Calculations on La3Rh9Sn3Si2 (P-62m, no. 189) with r2SCAN meta-GGA yield a mean Bader effective charge Q_B of La of 1.47 e, a mean Bader effective charge Q_B of Rh of -0.76 e, a mean Bader effective charge Q_B of Sn of 0.41 e and a mean Bader effective charge Q_B of Si of 0.59 e.
Calculations on LaIr2Ge2 (I4/mmm, no. 139) with r2SCAN meta-GGA yield an unscreened plasma frequency of 4.08 eV, a √⟨v_F²⟩ of 6.30 ×10⁵ m/s, a product of electrical resistivity ρ and carrier mean free path λ of 19.1 ×10⁻¹⁶ Ω m², a lowest plasma frequency ω_p of 3.10 eV, a highest plasma frequency ω_p in any direction of 5.53 eV and a ρ × λ (best axis) of 10.9 ×10⁻¹⁶ Ω m².